Calculated properties

We ran DFT-HSE06 on NbTa2W2 (space group C2/m) and found that its lowest zone-centre optic mode frequency (negative when imaginary) is 103.8 cm⁻¹.

We ran MEAM (force field) on α′-CoFe ((110) biaxial strain, ε = -1.2%) and found that its lowest zone-centre optic mode frequency (negative when imaginary) is 281.9 cm⁻¹.

We ran DFT-PBEsol on Cs2NaInI4 (space group P2/m) and found that its lowest zone-centre optic mode frequency (negative when imaginary) is 19.23 cm⁻¹, its average high-frequency dielectric constant is 3.792 and its long-wavelength index of refraction (isotropic average) is 1.947.

We ran PET-OMat-S (machine-learned potential) on Mg3PbSe4 (space group Pmmm) and found that its lowest zone-centre optic mode frequency (negative when imaginary) is 32.16 cm⁻¹.

When Cu2Nb (space group I4/mmm) is calculated with PET-OMat-S (machine-learned potential), the lowest zone-centre optic mode frequency (negative when imaginary) is 146.5 cm⁻¹.

When CaZnOTe (space group P63mc) is calculated with PBEsol+U, the lowest zone-centre optic mode frequency (negative when imaginary) is 45.83 cm⁻¹.

We ran GFN1-xTB (tight binding) on Cu7Sn (space group Fm-3m) and found that its lowest zone-centre optic mode frequency (negative when imaginary) is 70.17 cm⁻¹.

We ran DFT-r2SCAN on Zr2TaRu6Zn3 (space group Cmmm) and found that its lowest zone-centre optic mode frequency (negative when imaginary) is 83.15 cm⁻¹.

We ran r2SCAN+D3(BJ) on S5SeSn3 (space group R3) and found that its lowest zone-centre optic mode frequency (negative when imaginary) is 73.47 cm⁻¹.

We ran DFT-r2SCAN on AsAuLi2 (space group Cmcm) and found that its lowest zone-centre optic mode frequency (negative when imaginary) is -29.01 cm⁻¹.

We ran DFT-PBEsol on As2B4PSb (space group R3m) and found that its lowest zone-centre optic mode frequency (negative when imaginary) is 89.72 cm⁻¹, its average high-frequency dielectric constant is 10.23 and its long-wavelength index of refraction (isotropic average) is 3.199.

We ran DFT-PBEsol on K2NiF4-type dicalcium silicate ((100)-plane biaxial strain: +2%, cell clamped out of plane) and found that its lowest zone-centre optic mode frequency (negative when imaginary) is 175.3 cm⁻¹, its average high-frequency dielectric constant is 3.801 and its long-wavelength index of refraction (isotropic average) is 1.950. In experiments on unstrained Ca2SiO4 (β (larnite), P21/c), the refractive index is 1.715 (at 589 nm).

When NbRu2Ta2W (space group Cmmm) (pressure: 20 GPa) is calculated with DFT-r2SCAN, the lowest zone-centre optic mode frequency (negative when imaginary) is 114.4 cm⁻¹.

We ran non-SCC DFTB (tight binding) on zinc-blende boron nitride (shear strain of +0.75% between the [110] and [001] directions) and found that its lowest zone-centre optic mode frequency (negative when imaginary) is 854.3 cm⁻¹.

When Cs2N2Te (space group R-3m) is calculated with AM05, the lowest zone-centre optic mode frequency (negative when imaginary) is 50.60 cm⁻¹.

When Ge3Nb4SiZr4 (space group I4mm) is calculated with DFT-r2SCAN, the lowest zone-centre optic mode frequency (negative when imaginary) is 88.14 cm⁻¹.

When BaBi2CaI2O4 (space group Amm2) ((001)-plane biaxial strain: +3%, cell clamped out of plane) is calculated with DFT-r2SCAN, the lowest zone-centre optic mode frequency (negative when imaginary) is 36.08 cm⁻¹, the average high-frequency dielectric constant is 4.429 and the long-wavelength index of refraction (isotropic average) is 2.105.

When magnesium indium telluride (space group P-42m) is calculated with DFT-r2SCAN, the lowest zone-centre optic mode frequency (negative when imaginary) is 43.99 cm⁻¹.

When β-rubidium silanide is calculated with DFT-r2SCAN, the lowest zone-centre optic mode frequency (negative when imaginary) is 53.64 cm⁻¹.

We ran SevenNet-0+D3(BJ) (machine-learned potential) on O1-NiO2 (space group P-3m1) (+1.6% uniaxial strain along [1-100]) and found that its lowest zone-centre optic mode frequency (negative when imaginary) is 355.2 cm⁻¹.

We ran DFT-HSE06 on MoNi2Ru (space group P4/mmm) and found that its lowest zone-centre optic mode frequency (negative when imaginary) is 121.0 cm⁻¹.

When Ga3AlN2Sb2 (space group R3m) is calculated with DFT-PBEsol, the lowest zone-centre optic mode frequency (negative when imaginary) is -29.86 cm⁻¹.

When AsSc4Se3 (space group Cmmm) ((001)-plane biaxial strain: +3%, cell clamped out of plane) is calculated with DFT-HSE06, the lowest zone-centre optic mode frequency (negative when imaginary) is 80.23 cm⁻¹.

When IrTi (space group Cmmm) is calculated with MACE-MPA-0 (machine-learned potential), the lowest zone-centre optic mode frequency (negative when imaginary) is 81.62 cm⁻¹.

We ran DFT-PBEsol on AgIn2LaPt2 (space group Cccm) and found that its lowest zone-centre optic mode frequency (negative when imaginary) is -61.71 cm⁻¹.

We ran DFT-PBEsol on Ga2MgN4Sn (space group I-42m) and found that its lowest zone-centre optic mode frequency (negative when imaginary) is 169.8 cm⁻¹.

We ran DFT-HSE06 on Cr2InB2 (space group Cmmm) and found that its lowest zone-centre optic mode frequency (negative when imaginary) is 116.1 cm⁻¹.

When Rb2Te5 (space group C2/m) is calculated with PET-OMAD-S (machine-learned potential), the lowest zone-centre optic mode frequency (negative when imaginary) is 51.50 cm⁻¹.

We ran DFT-PBEsol on magnesium orthogermanate (space group Imma) and found that its lowest zone-centre optic mode frequency (negative when imaginary) is 149.1 cm⁻¹, its average high-frequency dielectric constant is 3.383, its orientation-averaged phonon thermal conductivity at 300 K is 18.63 W m-1 K-1, its isotropic average of the lattice thermal conductivity tensor at 300 K in the absence of isotopic disorder is 19.05 W m-1 K-1 and its long-wavelength index of refraction (isotropic average) is 1.839. Measurements on Mg2GeO4 (spinel, Fd-3m) find a refractive index of 1.768 (at 589 nm).

We ran GAM on InPt2Ti (space group Fm-3m) and found that its lowest zone-centre optic mode frequency (negative when imaginary) is 78.89 cm⁻¹.

When CsRb2Se4Ta (space group I-42m) is calculated with DFT-PBEsol, the lowest zone-centre optic mode frequency (negative when imaginary) is 32.34 cm⁻¹, the average high-frequency dielectric constant is 4.119, the long-wavelength index of refraction (isotropic average) is 2.030 and the refractive index difference n_e − n_o is 0.033.

We ran PET-OMAD-S (machine-learned potential) on Ga2SSe2 (space group Cm) and found that its lowest zone-centre optic mode frequency (negative when imaginary) is 25.57 cm⁻¹, its orientation-averaged phonon thermal conductivity at 300 K is 4.313 W m-1 K-1 and its isotropic average of the lattice thermal conductivity tensor at 300 K in the absence of isotopic disorder is 4.398 W m-1 K-1.